[DFT (r2SCAN)] cubic ordered Mg₀.₇₅Zn₀.₂₅O (space group Pm3̄m): theoretical density = 4.48 g/cm³, energy relative to competing phases = 23 meV per atom, cohesive energy E_c = 4.86 eV per atom
[DFT (r2SCAN)] hexagonal Fe₃Sc₂Si (space group P6₃/mmc), (0001)-oriented surface: work function = 3.4 eV
[DFT (PBEsol)] cubic PdFe₂ (space group Fd3̄m): average phonon-limited current spin polarization = 69 %, maximum current spin polarization in any direction (electron–phonon scattering only) = 69 %, magnitude of the mean spin polarization P of the phonon-limited conductivity = 69 %, smallest principal value of the phonon-limited resistivity tensor at room temperature = 9.67 μΩ cm
[G₀W₀@r2SCAN] orthorhombic ZnBa₂As₂ (space group Ibam), start: r²SCAN: minimum over k of E_c(k) − E_v(k) in r2SCAN-based G0W0 = 1.53 eV, ΔE_g (direct minus fundamental, G0W0 from r²SCAN) = 0.15 eV
[DFT (r2SCAN)] HoTi2Ga4 (space group I4/mmm): theoretical density = 7.30 g/cm³, energy relative to competing phases = 13 meV per atom, electronic DOS g(E_F) = 0.51 per eV per atom
[DFT (r2SCAN)] orthorhombic HgNa₂F₆ (space group Pnnm), (1 0 1)-oriented surface: γ_surf = 0.3 J/m²
[rev-vdW-DF2] monoclinic FeSbS (space group P2₁/c): theoretical density = 7.03 g/cm³, energy relative to competing phases = -67 meV per atom; vs measured: density 6.72 g/cm³ (gudmundite)
[DFT (r2SCAN)] monoclinic Pd₅Fe₂ (space group C2/c), (2 0 1)-oriented surface: work function = 4.8 eV
[DFT (r2SCAN)] TmTaB4 (space group P6/mmm), (10-13) surface: γ_surf = 2.9 J/m²
[DFT (r2SCAN)] orthorhombic CaKF₃ (space group Pnma): theoretical density = 2.74 g/cm³, energy relative to competing phases = 0 meV per atom, cohesive energy E_c = 4.82 eV per atom; vs measured: CaKF3 (Pnma): density 2.67 g/cm³ (single crystal, laser host, lightly Yb-doped)
[r2SCAN+rVV10] Na3ErI6 (space group C2): static dielectric constant ε_0 = 6
[Boltzmann equation in r2SCAN+rVV10, with Li's mass set to 64] chalcopyrite AlLiTe₂, temperature: 300, mass of: Li, mass: 64.0: average lattice thermal conductivity at room temperature (BTE, r2SCAN) with the atomic mass of one element changed = 3.64 W/mK, maximum directional κ_L at room temperature from the r2SCAN phonon Boltzmann transport equation with one element's mass modified = 4.08 W/mK, r2SCAN BTE phonon thermal conductivity κ_ph in the direction of poorest heat conduction at room temperature, with one element assigned a different mass = 3.42 W/mK, lattice thermal conductivity anisotropy κ_max/κ_min at room temperature with one element's mass changed (BTE, r2SCAN) = 1.19, orientationally averaged lattice thermal conductivity κ_l at room temperature with monoisotopic elements and mass substitution on one species (Peierls–Boltzmann equation, r2SCAN) = 3.71 W/mK, average phonon linewidth-to-frequency ratio at room temperature from the r2SCAN Boltzmann transport equation with the mass of one element modified = 1.16 %
[DFT (r2SCAN)] cubic InCu₄Mg (space group F4̄3m): electrical resistivity at 300 K = 9 μΩ cm
[DFT (r2SCAN)] LuNi2 Laves phase (space group Fd-3m): bulk modulus B = 144 GPa
[r2SCAN+DMFT at 600 K with a fixed double counting, paramagnetic, with an assumed rate for phonons] La2Fe2Co15 (space group R-3m): ρ(T = 600 K) calculated within DMFT = 76 μΩ cm, DMFT Seebeck coefficient at 600 K = 1.4 uV/K
[Meep, on r2SCAN] rhombohedral Ni₆Fe (space group R3̄): wire-grid extinction ratio (ER) at λ = 248 nm = 17.1 dB, wire-grid transmission for the passed polarisation at 248 nm = 41 %